With r2SCAN, we obtain for the trigonal CdHg2Te3(11-20) surface in P3m1, #156 (film thickness 6.9 Å) a surface energy per unit area of 0.21 J m⁻². Calculations on the beta1-NiZn(110) surface (film thickness 7.7 Å) with vdW-DF2 (remark: doubtful: it includes the strain energy of another functional's geometry) yield a surface energy per unit area of 1.44 J m⁻². Calculations on the tetragonal ordered Mg2Si0.5Ge0.5(101) surface in P4/mmm, #123 (film thickness 7.2 Å) with LDA yield a surface energy per unit area of 0.70 J m⁻². With PBEsol, we obtain for the orthorhombic CoNiSi2(010) surface in Pmc21, #26 (film thickness 17.3 Å) a surface energy per unit area of 3.29 J m⁻². Calculations on the rhombohedral CuNbO3(11-20) surface in R-3c, #167 (film thickness 10.3 Å) with PBE (remark: doubtful: it includes the strain energy of another functional's geometry) yield a surface energy per unit area of 0.52 J m⁻². In experiments on Mo (bcc, Im-3m), the mean surface energy is 2.2 J/m². With PET-OMat-S (machine-learned potential), we obtain for the body-centered cubic Mo(001) surface (film thickness 11.0 Å) a surface energy per unit area of 3.18 J m⁻². Calculations on the orthorhombic PbSn(001) surface in Pmma, #51 (film thickness 13.4 Å) with WC (remark: doubtful: it includes the strain energy of another functional's geometry) yield a surface energy per unit area of 0.70 J m⁻². With WC, we obtain for the δ-TiN(110) surface (film thickness 5.9 Å) (remark: doubtful: it includes the strain energy of another functional's geometry) a surface energy per unit area of 3.03 J m⁻². Experiment gives Pd (fcc, Fm-3m) a mean surface energy of 2.1 J/m². With LDA, we obtain for the face-centered cubic Pd(001) surface (film thickness 5.9 Å) (remark: doubtful: it includes the strain energy of another functional's geometry) a surface energy per unit area of 2.18 J m⁻². Calculations on the (001) surface of WMo2 in I4/mmm (4.7 Å film) with EAM (force field) yield a surface energy per unit area of 2.36 J m⁻². Calculations on the orthorhombic V2Cl(001) surface in C222, #21 (film thickness 11.5 Å) with r2SCAN+rVV10 (remark: doubtful: it includes the strain energy of another functional's geometry) yield a surface energy per unit area of 4.48 J m⁻². With r2SCAN, we obtain for the wurtzite ZnO(10-10) surface in P63mc, #186 (film thickness 5.6 Å) a surface energy per unit area of 1.04 J m⁻². Calculations on the tetragonal TiRuNiGa(110) surface in P4mm, #99 (film thickness 8.7 Å) with PBE (remark: doubtful: it includes the strain energy of another functional's geometry) yield a surface energy per unit area of 1.49 J m⁻². With PBE, we obtain for the (11-20) surface of Na2ClBr in R-3m (15.9 Å film) (remark: doubtful: it includes the strain energy of another functional's geometry) a surface energy per unit area of 0.26 J m⁻². Calculations on the rhombohedral GeSiCSn(11-20) surface in R3m, #160 (film thickness 9.4 Å) with PBE yield a surface energy per unit area of 1.04 J m⁻². Experiment gives SiC (hexagonal, P63mc) a mean surface energy of 3 J/m². Calculations on the (10-10) surface of SiC in P63/mmc (4.9 Å film) with MACE-MPA-0 (machine-learned potential) yield a surface energy per unit area of 1.57 J m⁻².